## ZnCdAs4 (P222_1, orthorhombic), 2/2 superlattice
DFT (PBEsol) results
mean nearest-neighbour (NN) distance of zinc for a coordination number of 4: 2.537 Å